formula, system, functional, remark, indium-115 quadrupolar coupling C_Q [MHz], EFG tensor asymmetry
low-density amorphous InGaZnO₄ (5.24 g/cm³), "In atom (neighbours O at 2.12, 2.18, 2.19, 2.28 and 2.50 Å; H at 1.83 Å; nearest metal Ga at 2.92 Å; 1.83 Å from the defect) at interstitial H (charge -1; as H on metal; nearest metals In at 1.8 Å, Zn at 2.0 Å, Zn at 2.4 Å, Zn at 2.5 Å and In at 3.2 Å)", DFT (r2SCAN), "such values missed their lab check, which had only other elements; a learned potential made the glass; usually not the lowest form at this charge", -253, 0.41